an adatom of Pt on free-standing monolayer phosphorene by DFT-HSE06 (remark: such sites, shapes and spins missed their lab check) -> height of the Pt atom above the sheet's outer atomic plane (charge -1) 0.47 Å, Bader charge of the Pt atom (charge -1) -0.33 e